Computed values

1. NiFe₂SiO₆ in P1̄, #2: r2SCAN+U largest atomic moment 3.88 μB, magnetisation 0.22 T, lead of parallel spins over the best other order -149 meV per magnetic atom
2. NiGe2O5 in P-1: r2SCAN+U largest atomic moment 1.70 μB, magnetisation 0.00 T, lead of parallel spins over the best other order -2 meV per magnetic atom
3. GaTi₃O₆ in P1̄, #2: r2SCAN+U largest atomic moment 0.67 μB, magnetisation 0.00 T, lead of parallel spins over the best other order -2 meV per magnetic atom
4. CoNi₇ in Fm3̄m, #225: r²SCAN largest atomic moment 1.96 μB, magnetisation 0.95 T, size of the spin polarisation at Fermi level 72 %, lead of parallel spins over the best other order 38 meV per magnetic atom
5. Rh₂WO₇ in P2₁/c, #14: r2SCAN+rVV10 largest atomic moment 0.37 μB, magnetisation 0.00 T, size of the spin polarisation at Fermi level 0.00 %, lead of parallel spins over the best other order -13 meV per magnetic atom
6. YFeSc₂O₆ in Pc, #7: r2SCAN+U largest atomic moment 3.91 μB, magnetisation 0.00 T, lead of parallel spins over the best other order -180 meV per magnetic atom
7. YMo2N3 in P2/m: r²SCAN largest atomic moment 0.44 μB, magnetisation 0.00 T, size of the spin polarisation at Fermi level 0.00 %, lead of parallel spins over the best other order -21 meV per magnetic atom
8. MnGeTe3 in C2/m: r²SCAN largest atomic moment 4.17 μB, magnetisation 0.31 T, size of the spin polarisation at Fermi level 100 %, lead of parallel spins over the best other order 43 meV per magnetic atom